Tl3TeBr [C2/m] by rVV10 => me* 0.45 m_e